DFT results

Compound  System  Functional  Si-N distance (bond to the leaving group) [Å]  Magnitude of the imaginary frequency [cm-1]
third TS of OH⁻-induced Si–N bond scission in aqueous Si(NH2)3-NH2 (a molecular model of silicon nitride)  4 further explicit waters, etchant at 1 mol/L, associative path; at this point: Si-N breaks  B3LYP-D4/C-PCM  2.400  127